First-principles data

When a lithium interstitial defect in GaAlSb₂ (P4̄m2, #115) (ordered phase of the alloy) is calculated with HSE06 (remark: a lower state may be missing; this method missed its lab check), the highest stable charge is 1 e and the lowest stable charge is 0.00 e.